First-principles data

Task: estimate the LAK on r2SCAN geometries result for a Zn atom (bonded to 4 O; to 5 O without the defect; 2.15 Å from the defect) at an O vacancy (charge +2; the missing O was bonded to 2 Ga and 2 Zn; nearest metals Ga at 1.8 Å, Ga at 2.0 Å, Zn at 2.1 Å, Zn at 2.6 Å and Zn at 3.4 Å) in a-GaZnO (Ga:Zn = 1:1) (remark: such values missed their lab check; a learned potential made the glass).
Answer: quadrupole coupling C_Q of ⁶⁷Zn 25.5 MHz

Q: What does r2SCAN meta-GGA give for a Zn atom (bonded to 4 O; 4.00 Å from the defect) at an O vacancy (charge +2; the missing O was bonded to 4 Zn; nearest metals Zn at 1.9 Å, Zn at 1.9 Å, Zn at 2.1 Å, Zn at 2.3 Å and Zn at 3.4 Å) in a-InZnO (In:Zn = 1:5) (remark: such values missed their lab check; a learned potential made the glass; includes a lasting rearrangement of the glass)?
A: The quadrupole coupling C_Q of ⁶⁷Zn is 14.0 MHz and the field-gradient asymmetry η is 0.82.

Q: What does r2SCAN meta-GGA give for a Zn atom (bonded to 4 O; 3.26 Å from the defect) at interstitial H (charge -1; as H on metal; nearest metals Zn at 1.7 Å, Zn at 1.8 Å, Zn at 1.9 Å, Zn at 2.6 Å and Zn at 3.3 Å) in a-GaZnO (Ga:Zn = 1:2) (remark: such values missed their lab check; a learned potential made the glass; usually not the lowest form at this charge)?
A: The quadrupole coupling C_Q of ⁶⁷Zn is 20.6 MHz and the field-gradient asymmetry η is 0.41.

Q: What does r2SCAN meta-GGA give for a Zn atom (bonded to 4 O; 2.77 Å from the defect) at interstitial H (charge -1; as H on metal; nearest metals Zn at 1.7 Å, Zn at 1.7 Å, Zn at 2.2 Å, Zn at 2.8 Å and Zn at 3.4 Å) in a-GaZnO (Ga:Zn = 1:5) (remark: such values missed their lab check; a learned potential made the glass; usually not the lowest form at this charge)?
A: The quadrupole coupling C_Q of ⁶⁷Zn is 13.8 MHz and the field-gradient asymmetry η is 0.39.

Q: What does HSE06 on r2SCAN geometries give for a Zn atom (bonded to 4 O; 3.31 Å from the defect) at an O vacancy with one H 3.4 Å away (charge -1; as H on metal; the missing O was bonded to 1 Ga and 2 Zn; the metals nearest to the vacant site are Zn at 1.6 Å, Zn at 1.7 Å, Zn at 2.1 Å, Zn at 2.2 Å and Zn at 3.3 Å) in amorphous mixed oxide of indium, gallium and zinc in the atomic proportions 1:1:4 (remark: such values missed their lab check; a learned potential made the glass; it may ionize in a larger cell; metals trap two of the electrons, and in HSE06 such forms are almost never as stable as charge +1; includes a lasting rearrangement of the glass)?
A: The quadrupole coupling C_Q of ⁶⁷Zn is 21.2 MHz.

Q: What does r2SCAN meta-GGA give for a Zn atom (bonded to 4 O; to 5 O without the defect; 2.59 Å from the defect) at interstitial H (charge -1; as a hydroxyl; nearest metals Zn at 2.5 Å, Zn at 2.6 Å, Zn at 2.7 Å, Zn at 2.8 Å and Zn at 2.9 Å) in amorphous In-Zn oxide (In:Zn = 1:2) (remark: such values missed their lab check; a learned potential made the glass; it may ionize in a larger cell; metals trap two of the electrons, and in HSE06 such forms are almost never as stable as charge +1; includes a lasting rearrangement of the glass)?
A: The quadrupole coupling C_Q of ⁶⁷Zn is 22.1 MHz and the field-gradient asymmetry η is 0.28.

Task: estimate the r2SCAN meta-GGA result for a Zn atom (bonded to 4 O and 1 H; to 4 O without the defect; 2.02 Å from the defect) at interstitial H (charge -1; as H on metal; nearest metals Zn at 1.6 Å, Zn at 1.7 Å, Zn at 2.0 Å, Zn at 2.6 Å and Zn at 3.4 Å) in a-InZnO (In:Zn = 1:3) (remark: such values missed their lab check; a learned potential made the glass; usually not the lowest form at this charge).
Answer: quadrupole coupling C_Q of ⁶⁷Zn 15.4 MHz and field-gradient asymmetry η 0.13

Q: What does r2SCAN meta-GGA give for a Zn atom (bonded to 4 O and 1 H; to 4 O without the defect; 2.18 Å from the defect) at interstitial H (charge -1; as H on metal; nearest metals Ga at 1.7 Å, Zn at 2.2 Å, In at 2.2 Å, Zn at 2.8 Å and In at 3.1 Å) in amorphous In-Ga-Zn oxide (In:Ga:Zn = 1:1:2) (remark: such values missed their lab check; a learned potential made the glass; usually not the lowest form at this charge)?
A: The quadrupole coupling C_Q of ⁶⁷Zn is 12.5 MHz and the field-gradient asymmetry η is 0.34.